First-principles data

We ran r2SCAN on tetragonal NiCoCaSi₂ (I-4m2, tetragonal) and found that its near-Fermi-level density of states (DOS, window half-width ≈ 0.2 eV) is 0.689 states/eV per atom.

When a (100)-oriented surface of rutile vanadium(IV) oxide (6.8-Å-thick slab) is calculated with PBEsol, the near-Fermi-level density of states (DOS, window half-width ≈ 0.2 eV) is 0.463 states/eV per atom, the near-EF spin polarization is 70.61 % and the maximum site-projected spin moment is 1.057 μB.

When the (11-20) surface of Mg2Pd3Sn2 (R3m) (6.7 Å film) is calculated with HSE06, the near-Fermi-level density of states (DOS, window half-width ≈ 0.2 eV) is 0.394 states/eV per atom.

When hexagonal Sc₂SbTe (P6₃/mmc, hexagonal) is calculated with HSE12s, the near-Fermi-level density of states (DOS, window half-width ≈ 0.2 eV) is 0.490 states/eV per atom.

We ran LDA on a (11-20)-oriented surface of trigonal Sn₂NiAuPd (P3m1, trigonal) (8.7-Å-thick slab) and found that its near-Fermi-level density of states (DOS, window half-width ≈ 0.2 eV) is 0.493 states/eV per atom.

We ran WC on a (010)-oriented surface of monoclinic Pt₂MgSi₂ (C2/m, monoclinic) (3.4-Å-thick slab) and found that its near-Fermi-level density of states (DOS, window half-width ≈ 0.2 eV) is 0.585 states/eV per atom.

When the (311) surface of L12 NbRu3 (Pm-3m) (4.6 Å film) is calculated with r2SCAN, the near-Fermi-level density of states (DOS, window half-width ≈ 0.2 eV) is 1.198 states/eV per atom.

We ran optPBE-vdW on tetragonal Bi₂Sc₂La₂P (I4/mmm, tetragonal) and found that its near-Fermi-level density of states (DOS, window half-width ≈ 0.2 eV) is 0.992 states/eV per atom.

We ran HSE03 on a (010)-oriented surface of orthorhombic InMg₂Ca₈ (Imm2, orthorhombic) (8.8-Å-thick slab) and found that its near-Fermi-level density of states (DOS, window half-width ≈ 0.2 eV) is 0.750 states/eV per atom.

When a 2D form of monoclinic Pt₂TaS₃Se₃ (Cm, monoclinic) (layer count 1) is calculated with LDA, the near-Fermi-level density of states (DOS, window half-width ≈ 0.2 eV) is 0.388 states/eV per atom.

We ran HSE06 on a (100)-oriented surface of tetragonal PdZr₂Ge₂ (P4/mbm, tetragonal) (13.2-Å-thick slab) and found that its near-Fermi-level density of states (DOS, window half-width ≈ 0.2 eV) is 0.442 states/eV per atom.

When a (101)-oriented surface of tetragonal triuranium silicide (U₃Si) (I4/mcm, tetragonal) (4.8-Å-thick slab) is calculated with PBEsol+SOC, the near-Fermi-level density of states (DOS, window half-width ≈ 0.2 eV) is 2.946 states/eV per atom.